Calculated properties

HSE06+D3(BJ) run on monoclinic Hf2Zr3Se7Te3 (Cm), two-dimensional structure, thickness of 2 layers finished: calculated Eg (direct) = 0.409 eV